## a-HfO2/O-Ru(EtCp)* with 6.7 OH nm⁻², formed via O-H* + Ru(EtCp)(dmpd) → O-Ru(EtCp)* + Hdmpd, reaction Ru(EtCp)* + H2 → RuH* + EtCpH, 1.19 nm² cell
HSE06-D3(BJ)//r2SCAN+rVV10 results
remark: not checked against measurements; one patch of a glass that a learned potential made; the reference surface relaxed to a lower form
ΔE_rxn (separated reactants → separated products): 3.17 eV
reaction energy between isolated reactants and isolated products, surface annealed: 2.66 eV

## H/Si(100)-(2×1) at one H per dimer atom, bis(acetylacetonato)dioxomolybdenum adsorbed, 2.36 nm² cell, gas at 10 Pa
transition-state theory on HSE06-D3(BJ)//r2SCAN+rVV10 results
remark: not checked against measurements
log10 of the equilibrium fractional coverage by the intact molecule at 250 °C, ignoring reactions: -4.9

## bare Co(0001), reaction [C4H9O3P]H* + Hf(NMe2)4 → [C4H9O3P]Hf(NMe2)3* + HNMe2 (Hf(NMe2)4 = tetrakis(dimethylamido)hafnium) at a full inhibitor layer of butylphosphonic acid (bound by BuPO3H2 → PC4H10O3* + ½ H2; 5.4 per nm²), less one molecule per cell,, 1.47 nm² cell, gas at 10 Pa
transition-state theory on rev-vdW-DF2//r2SCAN+rVV10 results
remark: not checked against measurements; an unconfirmed saddle; with estimated vibrations
Arrhenius activation energy of the reaction from the adsorbed state at 250 °C: 1.97 eV
lg(k/s⁻¹) for the reaction starting from the adsorbed state, 250 °C: -9.1
log10 of the reaction probability at 250 °C: -24.1

## H/Ge(100)-(2×1) at one H per dimer atom, reaction Ru(tmm)(CO)3 → Ru(tmm)(CO)2* + CO (Ru(tmm)(CO)3 = tricarbonyl(trimethylenemethane)ruthenium), 1.28 nm² cell
ωB97M-V//r2SCAN+rVV10 results
remark: not checked against measurements
reaction energy with the products still adsorbed, referenced to the separated reactants: 0.11 eV
ΔE_rxn (separated reactants → separated products): 0.23 eV
energy cost of desorbing the volatile by-product: 0.12 eV

## SiO2 (amorphous, 4.1 surface F per nm²), reaction F* + MoOCl4 → MoOFCl4* (bound by one of its O in the place of that F), 1.45 nm² cell, gas at 10 Pa
transition-state theory on HSE06-D3(BJ)//r2SCAN+rVV10 results
remark: r2SCAN+rVV10 missed its lab check on sticking probabilities; one patch of a glass that a learned potential made; the slab has a lower form; with estimated vibrations
lg(k/s⁻¹) for the reaction starting from the adsorbed state, 250 °C: -4.1

## bare TiN(100), reaction Ru(tmm)(CO)3 → Ru(tmm)(CO)2* + CO* (Ru(tmm)(CO)3 = tricarbonyl(trimethylenemethane)ruthenium) at a full inhibitor layer of pentanenitrile (bound by BuCN → C5H8N* + ½ H2; 2.8 per nm²), 1.78 nm² cell
optB88-vdW//r2SCAN+rVV10 results
remark: not checked against measurements; from a constrained structure, not a true saddle
transition-state energy relative to the separated reactants: 0.42 eV
transition-state destabilization by the inhibitor (positive if raised), inhibited minus uninhibited surface at their respective best sites: 0.99 eV

## OH-terminated amorphous Al2O3 (7.2 OH nm⁻²), reaction MoCl5 → MoCl4* + Cl* at a full inhibitor layer of (dimethylamino)dimethyl(3,3,3-trifluoropropyl)silane (bound by SiMe2(C2H4CF3)(NMe2) + H* → SiC5H10F3* + C2H7N; 1.8 per nm²), 1.11 nm² cell, gas at 10 Pa
transition-state theory on rev-vdW-DF2//r2SCAN+rVV10 results
remark: not checked against measurements; a product has no bond to the surface, and might desorb; a surface atom is drawn up, over an unknown barrier; an unconfirmed saddle; one patch of a glass that a learned potential made; other bonds change too; the product can fall back, so it assumes a further step that takes 1 s; the slab has a lower form; with estimated vibrations
log₁₀ of the net reaction rate per surface site (s⁻¹) at 250 °C, side reactions ignored: -6.1
log₁₀ of the net reaction rate per surface site (s⁻¹) at 400 °C, side reactions ignored: -5.6
log₁₀ of the net reaction rate per surface site (s⁻¹) at 550 °C, side reactions ignored: -6.8

## wurtzite CoO(0001) with 5.7 bridging OH per nm² (a model of cobalt's native oxide), (1,3-cyclohexadiene)(p-cymene)ruthenium adsorbed, 1.40 nm² cell, gas at 10 Pa
transition-state theory on rev-vdW-DF2//r2SCAN+rVV10 results
remark: not checked against measurements; this method nearly closes the oxide's gap
log10 of the equilibrium fractional coverage by the intact molecule at 250 °C, ignoring reactions: -6.3

## pristine W(110), reaction Mo(cht)(CO)3 → C10H7MoO3* + H* (by C-H scission; Mo(cht)(CO)3 = tricarbonyl(cycloheptatriene)molybdenum) at a full inhibitor layer of butanethiol (bound by BuSH → C4H9S* + ½ H2; 6.1 per nm²), 1.48 nm² cell, gas at 10 Pa
transition-state theory on r2SCAN+rVV10 results
remark: not checked against measurements; from a constrained structure, not a true saddle; the inhibitors move aside, over an unknown barrier; with estimated vibrations
log10 of the reaction probability at 250 °C: -70.8

## clean C54-TiSi2(001), H2O adsorbed on a full inhibitor layer of pyridine (bound by pyridine → C5H4N* + H*; 3.8 per nm²), 1.57 nm² cell
transition-state theory on optB88-vdW//r2SCAN+rVV10 results
remark: r2SCAN+rVV10 missed its lab check on layers' densities and losses; the slab has a lower form
decadic logarithm of the molecular desorption rate constant in s⁻¹ at 150 °C: 12.7

## bare Cu(111), reaction [C8H17O3P]H* + Ru(EtCp)2 → [C8H17O3P]Ru(EtCp)* + EtCpH (Ru(EtCp)2 = bis(ethylcyclopentadienyl)ruthenium) at a full inhibitor layer of octylphosphonic acid (bound by OctPO3H2 → PC8H18O3* + ½ H2; 5.4 per nm²), 1.48 nm² cell, gas at 10 Pa
transition-state theory on optB88-vdW//r2SCAN+rVV10 results
remark: not checked against measurements; from a constrained structure, not a true saddle; the final products' energy is unknown; with estimated vibrations
log₁₀ of the net reaction rate per surface site (s⁻¹) at 150 °C, side reactions ignored: -127.0
log₁₀ of the net reaction rate per surface site (s⁻¹) at 250 °C, side reactions ignored: -102.8
log₁₀ of the net reaction rate per surface site (s⁻¹) at 350 °C, side reactions ignored: -86.4

## clean c-TaN(100), distorted, reaction Hf(NMe2)4 → C8H23HfN4* + H* (by C-H scission, on the surface's metal atoms; Hf(NMe2)4 = tetrakis(dimethylamido)hafnium) at a full inhibitor layer of 3-hexyne (bound by hexyne → C6H9* + ½ H2; 3.2 per nm²), 1.54 nm² cell
r2SCAN+rVV10 results
remark: not checked against measurements; the ideal slab's distortion is peculiar to this cell
transition-state energy relative to the separated reactants: 0.89 eV
transition-state destabilization by the inhibitor (positive if raised), inhibited minus uninhibited surface at their respective best sites: 4.31 eV

## amorphous WO3 with 4.1 × 10¹⁴ OH/cm² (model of W native oxide), reaction O-H* + Mo(NMe2)4 → O-Mo(NMe2)3* + HNMe2 (Mo(NMe2)4 = tetrakis(dimethylamido)molybdenum), 1.46 nm² cell, gas at 10 Pa
transition-state theory on rev-vdW-DF2//r2SCAN+rVV10 results
remark: this method missed its lab check on sticking probabilities; a lower path may exist; one patch of a glass that a learned potential made
log₁₀ of the net reaction rate per surface site (s⁻¹) at 150 °C, side reactions ignored: 4.2
log₁₀ of the net reaction rate per surface site (s⁻¹) at 250 °C, side reactions ignored: 4.1
log₁₀ of the net reaction rate per surface site (s⁻¹) at 350 °C, side reactions ignored: 4.1
log₁₀ of the net reaction rate per surface site (s⁻¹) at 450 °C, side reactions ignored: 4.1

## amorphous MoO3 with 4.1 OH per nm² (a model of molybdenum's native oxide), carrying the product of O-H* + Ru(EtCp)(dmpd) → O-Ru(EtCp)* + Hdmpd, reaction Ru(EtCp)* + H2 → RuH* + EtCpH, 1.46 nm² cell, gas at 10 Pa
transition-state theory on r2SCAN+rVV10 results
remark: not checked against measurements; from a constrained structure, not a true saddle; one patch of a glass that a learned potential made; the precursor's own reaction is doubtful; with estimated vibrations
lg(A/s⁻¹) for the forward reaction of the adsorbed reactant, T = 250 °C: 10.8
lg(k/s⁻¹) for the reaction starting from the adsorbed state, 250 °C: 0.2

## La2O3(0001) (hexagonal, hydroxylated, 10.0 OH/nm²), bis(ethylcyclopentadienyl)ruthenium adsorbed on a full inhibitor layer of aniline (bound by aniline + OH* → C6H6N* + H2O; 3.3 per nm²), 1.20 nm² cell
ωB97M-V//r2SCAN+rVV10 results
remark: not checked against measurements; the slab has a lower form; the surface has many forms, and lower ones may exist
adsorption energy for molecular (undissociated) adsorption, negative if favourable: -0.92 eV

## amorphous-like RuO2 layer on Ru(0001) with 3.8 surface OH per nm² (modelling Ru's native oxide), reaction O-H* + Ru(chd)(CO)3 → O-Ru(CO)3(chd·H)* (Ru(chd)(CO)3 = tricarbonyl(1,3-cyclohexadiene)ruthenium), 1.57 nm² cell, gas at 10 Pa
transition-state theory on r2SCAN+rVV10 results
remark: this method missed its lab check on sticking probabilities; a lower, reacted state exists; one patch of a glass that a learned potential made; other bonds change too; the product can fall back, so it assumes a further step that takes 1 s; with estimated vibrations
log₁₀ of the net reaction rate per surface site (s⁻¹) at 150 °C, side reactions ignored: -11.9
log₁₀ of the net reaction rate per surface site (s⁻¹) at 250 °C, side reactions ignored: -10.0
log₁₀ of the net reaction rate per surface site (s⁻¹) at 350 °C, side reactions ignored: -9.4
log₁₀ of the net reaction rate per surface site (s⁻¹) at 450 °C, side reactions ignored: -10.2

## pristine Ru(0001), reaction [C4H6O2]H* + RuO4 → [C4H6O2]ORuO2(OH)* at a full inhibitor layer of butanoic acid (bound by nPrCOOH → C4H7O2* + ½ H2; 6.3 per nm²), 1.57 nm² cell, gas at 10 Pa
transition-state theory on r2SCAN+rVV10 results
remark: not checked against measurements; an unconfirmed saddle; the adsorbed precursor is ionized, so this holds only at about one per cell; with estimated vibrations
log₁₀ of the net reaction rate per surface site (s⁻¹) at 150 °C, side reactions ignored: -7.6
log₁₀ of the net reaction rate per surface site (s⁻¹) at 250 °C, side reactions ignored: -6.3
log₁₀ of the net reaction rate per surface site (s⁻¹) at 350 °C, side reactions ignored: -5.4

## hydroxylated wurtzite ZnO(0001) (5.6 bridging OH/nm²), reaction [C4H9S]* + HfCl4 → Cl* + [C4H9S]HfCl3 at a full inhibitor layer of butanethiol (bound by BuSH + OH* → C4H9S* + H2O; 5.5 per nm²), less one molecule per cell,, 1.44 nm² cell, gas at 10 Pa
transition-state theory on HSE06-D3(BJ)//r2SCAN+rVV10 results
remark: not checked against measurements; no saddle was found; other bonds change too; the adsorbed product is only the whole precursor, with a bridging ligand; the polar slab has an unscreened field; the products lie above the transition state; with estimated vibrations
log₁₀ of the net reaction rate per surface site (s⁻¹) at 150 °C, side reactions ignored: -9.3
log₁₀ of the net reaction rate per surface site (s⁻¹) at 250 °C, side reactions ignored: -6.4
log₁₀ of the net reaction rate per surface site (s⁻¹) at 350 °C, side reactions ignored: -4.4

## bare Mo(110), reaction Si(OH)(OtBu)3 → Si(OtBu)3* + OH* (Si(OH)(OtBu)3 = tris(tert-butoxy)(hydroxy)silane) at a full inhibitor layer of aniline (bound by aniline → C6H6N* + ½ H2; 2.6 per nm²), less one molecule per cell,, 1.54 nm² cell
r2SCAN+rVV10 results
remark: not checked against measurements; from a constrained structure, not a true saddle
transition-state energy relative to the separated reactants: 0.31 eV
activation energy E_a referenced to the adsorbed state: 1.77 eV
transition-state destabilization by the inhibitor (positive if raised), inhibited minus uninhibited surface at their respective best sites: 2.21 eV

## Si0.5Ge0.5(100) surface with each dimer's Si bearing OH and its Ge bearing H, on alternate sides of the dimer row, reaction O-H* + MoO2Cl2 → O-MoO2Cl* + HCl at a full inhibitor layer of (dimethylamino)trimethylsilane (bound by SiMe3(NMe2) + H* → SiC3H9* + C2H7N; 3.3 per nm²), less one molecule per cell,, 1.22 nm² cell, gas at 10 Pa
transition-state theory on r2SCAN+rVV10 results
remark: not checked against measurements; one random arrangement of the alloy; with estimated vibrations
log₁₀ of the net reaction rate per surface site (s⁻¹) at 250 °C, side reactions ignored: 0.6
log₁₀ of the net reaction rate per surface site (s⁻¹) at 400 °C, side reactions ignored: 0.2
log₁₀ of the net reaction rate per surface site (s⁻¹) at 550 °C, side reactions ignored: 0.1

## hydroxylated monoclinic ZrO2(-111), with 4.5 bridging OH per nm², carrying the product of Mo(PhEt)2 → Mo(PhEt)* + PhEt, H2 adsorbed, 1.33 nm² cell
optB88-vdW//r2SCAN+rVV10 results
remark: not checked against measurements; the precursor's own reaction is doubtful
adsorption energy for molecular (undissociated) adsorption, negative if favourable: -0.21 eV